{"formula": "intermetallic Ta₃NbMn₄", "sg": "Pmmm", "xc": "r2SCAN", "ΔEf [eV per atom]": -0.09}